crystal  system  functional  remark  solution energy (taking up fluorite CeO2 and giving off monoclinic HfO2) [eV per Ce]
slab model of the orthorhombic Pca21 HfO$_{2}$ (001) surface (free-standing, 6 cation layers)  polar axis ∥ c, per 1×2 cell (52 Å²): 2 adsorbed OH⁻ (+P face), 2 adsorbed H⁺ (−P face), 1 Ce_Hf (outermost cation layer, −P face)  r²SCAN+rVV10  not checked against measurements  -0.543